Computed values

[DFT (PBE)] Be₆P₂BiAs [Fmm2, orthorhombic]: density ρ = 4.389 g cm⁻³, ⟨d_NN⟩ = 2.264 angstrom, lattice parameter a = 7.321 angstrom, unit cell dimension b = 7.545 angstrom, unit-cell edge length c = 10.96 angstrom, mean interatomic distance between arsenic and its 6 nearest neighbouring atoms = 2.274 angstrom
[DFT (PBE)] BaEu₃O₄ [Pm-3m, cubic]: density ρ = 7.706 g cm⁻³, ⟨d_NN⟩ = 2.606 angstrom, lattice parameter a = 5.213 angstrom, mean interatomic distance between europium and its 6 nearest neighbouring atoms = 2.606 angstrom, mean interatomic distance between barium and its 6 nearest neighbouring atoms = 2.606 angstrom
[DFT (LDA)] In8Al2P6Sb3As [Pm]: density ρ = 4.990 g cm⁻³, ⟨d_NN⟩ = 2.540 angstrom, lattice parameter a = 7.258 angstrom, unit cell dimension b = 4.231 angstrom, unit-cell edge length c = 17.48 angstrom, conventional unit cell angle β = 97.72 °
[DFT (PBE)] ZrTiSi2O8 [P1]: density ρ = 2.046 g cm⁻³, ⟨d_NN⟩ = 1.692 angstrom, lattice parameter a = 5.690 angstrom, unit cell dimension b = 5.690 angstrom, unit-cell edge length c = 9.355 angstrom, mean interatomic distance between titanium and its 4 nearest neighbouring atoms = 1.819 angstrom